Calculated properties

crystal  symmetry  system  functional  remark  E_f [eV]
PbSi3O8  C2  neutral F interstitial, 24-atom cell, from the pure elements  SevenNet-0 (machine-learned potential)  -  -0.45
TiTaMo2Si8  C222, #21  neutral point defect V(Mo), 24-site supercell, all Δμ = 0 relative to the elemental phases  WC  doubtful: it includes the strain energy of another functional's geometry  2.98
ZnAl2Se4  I-4  neutral Zn-on-Al antisite (site 2 of 2), 35-atom cell, from the pure elements  DFT (LDA)  doubtful: it includes the strain energy of another functional's geometry  1.88
ordered Zr1.5Ti0.5N  Amm2, #38  neutral point defect V(N) (next to 2 Ti and 4 Zr), 24-site supercell, all Δμ = 0 relative to the elemental phases  DFT (r2SCAN)  doubtful: it includes the strain energy of another functional's geometry  4.32
rock-salt zirconium mononitride  Fm-3m, #225  neutral point defect V(N), 32-atom cell, N-rich growth conditions  revPBE  doubtful: it includes the strain energy of another functional's geometry  3.30
CaSbAsO6  P312  neutral O vacancy, 27-atom cell, from the pure elements  RPBE  doubtful: it includes the strain energy of another functional's geometry  3.04
HfZrTiN3  Imm2  neutral Zr-on-Hf antisite, 30-atom cell, from the pure elements  r2SCAN+SOC  doubtful: it includes the strain energy of another functional's geometry  0.01
ordered Ta0.25Nb0.75N  C2, #5  neutral point defect Nb(Ta), 32-site supercell, all Δμ = 0 relative to the elemental phases  vdW-DF-cx  doubtful: it includes the strain energy of another functional's geometry  -0.03
Al4SbPAs2  Pm, #6  neutral point defect V(P), 32-site supercell, all Δμ = 0 relative to the elemental phases  LAK  doubtful: it includes the strain energy of another functional's geometry  4.74
WMoS2Se2  P3m1  neutral O interstitial, 36-atom cell, from the pure elements  r2SCAN+rVV10  -  -0.02
TiP2S6  Fdd2, #43  neutral point defect V(Ti), 36-site supercell, all Δμ = 0 relative to the elemental phases  DFT (r2SCAN)  -  7.41
3R-copper indium oxide  -  neutral point defect V(O), 28-site supercell, all Δμ = 0 relative to the elemental phases  PBE+D3  doubtful: it includes the strain energy of another functional's geometry  3.16
RbMnSb  P4/nmm  neutral Rb vacancy, under -1.5% of biaxial strain in the (001) plane (on the ordered crystal's own axes), 24-atom cell, from the pure elements  MACE-MPA-0 (machine-learned potential)  -  0.71
In3GaSe2S2  R3m  neutral In vacancy (next to 1 Ga and 3 S), 32-atom cell, from the pure elements  SevenNet-l3i5+D3(BJ) (machine-learned potential)  -  3.06
double perovskite barium magnesium tungstate  -  neutral point defect V(O), 30-site supercell, all Δμ = 0 relative to the elemental phases  DFT-PBEsol  -  6.25
ordered ZnS0.5Se0.5  P3m1, #156  neutral point defect S(Zn) (site 5 of 6), 36-site supercell, all Δμ = 0 relative to the elemental phases  PBE+D3  doubtful: it includes the strain energy of another functional's geometry  3.75